## α-quartz SiO2 [P3221], Mg on Si's site next to a vacancy of O, charge -1, spin 1/2, about C1 symmetry, nucleus: O with 2 Si at 1.61 to 1.62 Å, 1.62 Å from the atom with the most spin
PBEsol on HSE06 geometries results
isotropic ¹⁷O hyperfine constant A_iso: -42.5 MHz
anisotropic ¹⁷O hyperfine coupling constant b (A∥ = a + 2b): -12.6 MHz
nuclear quadrupole coupling constant of ¹⁷O: -4.90 MHz
atomic spin population (Voronoi partitioning): 0.078 electrons

## monoclinic hafnium oxide [No. 14], substitutional Ru impurity at the Hf site, charge 0, spin 1, about C1 symmetry, nucleus: O with 3 Hf at 2.15 to 2.28 Å and 1 Ru at 2.19 Å, 2.19 Å from the atom with the most spin
PBEsol on HSE06 geometries results
isotropic ¹⁷O hyperfine constant A_iso: -4.81 MHz
anisotropic ¹⁷O hyperfine coupling constant b (A∥ = a + 2b): -2.13 MHz
nuclear quadrupole coupling constant of ¹⁷O: -2.71 MHz
atomic spin population (Voronoi partitioning): 0.032 electrons

## rutile tin dioxide, tin–oxygen divacancy (V_Sn–V_O), charge -1, spin 1/2, about C1 symmetry, nucleus: O with 3 Sn at 2.07 to 2.08 Å, 2.63 Å from the atom with the most spin
DD-PBE0 on HSE06 geometries results
isotropic ¹⁷O hyperfine constant A_iso: -12.1 MHz
anisotropic ¹⁷O hyperfine coupling constant b (A∥ = a + 2b): -11.1 MHz
nuclear quadrupole coupling constant of ¹⁷O: 5.82 MHz
atomic spin population (Voronoi partitioning): 0.059 electrons

## alpha-alumina, N–N defect pair (N_O–N_O), charge -1, spin 1/2, about C1 symmetry, nucleus: O with 4 Al at 1.86 to 1.99 Å, 2.74 Å from the atom with the most spin
PBEsol on HSE06 geometries results
isotropic ¹⁷O hyperfine constant A_iso: -8.88 MHz
anisotropic ¹⁷O hyperfine coupling constant b (A∥ = a + 2b): -4.26 MHz
nuclear quadrupole coupling constant of ¹⁷O: 2.23 MHz
atomic spin population (Voronoi partitioning): 0.027 electrons